Si(100)-(2×1) surface made up of H–Si–Si–OH dimers with all OH groups on one side of the row, band of the Si-O stretch of OH bonded to Si (2 modes per cell) at the reacting site before the step O-H* + Hf(NEtMe)4 → O-Hf(NEtMe)3* + HNEtMe, cell area 1.2 nm²
functional: PBEsol
avg. bond length (stretching bonds): 1.677 Å

(101)-oriented alpha-cristobalite SiO₂ with 4.9 Q3 Si-OH surface sites per nm², band of the Si-O stretch of O bonded to Ga and Si (one mode per cell) at the reacting site after the step O-H* + GaMe3 → O-GaMe2* + CH4, cell area 1.6 nm²
functional: r2SCAN+rVV10
remark: the product may have lower forms
avg. bond length (stretching bonds): 1.597 Å
bond-parallel Cartesian force constant k∥ between the two bonded atoms: 29.8 eV/Å²
contrib. of named motion to band: 70 %

OH-terminated α-Al₂O₃(0001) with 15.3 bridging OH nm⁻², band of the antisymmetric Al-O stretch of OH bonded to two Al (mixed with the skeletal bend at Al bonded to six O; bend of OH bonded to two Al; one mode per cell) at the reacting site after the step O-H* + O-HfCl3* → (O)2HfCl2* + HCl (earlier: HfCl4 binds at O-H and loses Cl as HCl), cell area 1.4 nm²
functional: r2SCAN+rVV10
remark: the product may have lower forms
avg. bond length (stretching bonds): 1.831 Å
bond-parallel Cartesian force constant k∥ between the two bonded atoms: 9.5 eV/Å²

β-Si₃N₄(0001) with NH₂ and NH coverages of 6.0 and 6.0 nm⁻², band of the Si-N stretch of NH2 bonded to Si (mixed with the motion of the slab's own bonds; one mode per cell) at the reacting site before the step N-H* + SiMe3Cl → N-SiMe3* + HCl, cell area 1.5 nm²
functional: rev-vdW-DF2
avg. bond length (stretching bonds): 1.741 Å

(NH₂ + H)/AlN(101̄0) at full coverage (one NH₂ atop each surface Al, one H atop each surface N), band of the symmetric C-H stretch of CH3 bonded to N (one mode per cell) at the reacting site after the step N-H* + Hf(NEtMe)4 → N-Hf(NEtMe)3* + HNEtMe, cell area 0.9 nm²
functional: PBEsol
remark: the product may have lower forms
avg. bond length (stretching bonds): 1.115 Å

hydroxylated monoclinic HfO₂(1̄11) with terminal and bridging OH densities of 2.3 and 2.3 nm⁻² respectively, band of the Hf-O stretch of OH bonded to two Hf (mixed with the skeletal bend at Hf bonded to three Cl and three O; one mode per cell) at the reacting site after the step O-H* + HfCl4 → O-HfCl3* + HCl, cell area 1.3 nm²
functional: PBEsol
remark: the product may have lower forms
avg. bond length (stretching bonds): 2.143 Å

Ge(100)-(2×1) with the dangling bond of each dimer atom saturated by H, band of the Ge-H stretch of GeH bonded to three Ge (4 modes per cell) at the reacting site after the step Ge-H* + Hf(NEtMe)4 → Ge-Hf(NEtMe)3* + HNEtMe, cell area 1.3 nm²
functional: r2SCAN+rVV10
remark: the product may have lower forms
avg. bond length (stretching bonds): 1.546 Å
bond-parallel Cartesian force constant k∥ between the two bonded atoms: 14.6 eV/Å²